First-principles data

hybrid DFT (HSE06) predicts that the (010) surface of Mg2Cd3STe4 [Cm] (4.5 Å film) has an electron affinity of 3.06 eV.
DFT (PBEsol) predicts that a (110)-oriented Ti3RhZn2 surface [P4mm] (4.4 Å film) has a density of states within about 0.2 eV of the Fermi level of 1.226 states/eV per atom.
DFT (r2SCAN) predicts that a neutral vacant Ga site (Va_Ga) in NaGaAs [C2/m] (36-atom cell) has a calculated widest gap near the Fermi level of 0.491 eV and a calculated gap between filled and empty levels of 0.000 eV.
DFT (PBEsol) gives Sc3Hf2ZrIr6 [Cmmm] a longitudinal speed of sound in a polycrystal of 4.514 km/s, a transverse speed of sound in a polycrystal of 2.323 km/s and an elastic Debye temperature of 302.8 K.
HISS gives a (101)-oriented Sr3Mg2 surface [P4/mmm] (12.3 Å film) a work function of 2.83 eV.
DFT (PBEsol) predicts that Ca2Zn3In [Cm] has a formation energy of -0.34 eV per atom.
DFT (r2SCAN) predicts that BaSrMnO4 [I4mm] has a calculated widest gap near the Fermi level of 0.918 eV and a calculated gap between filled and empty levels of 0.918 eV.
r2SCAN+rVV10 gives a neutral Ga vacancy in InGa2AlSb4 [P-4m2] (32-atom cell, from the pure elements) a formation energy of 2.41 eV.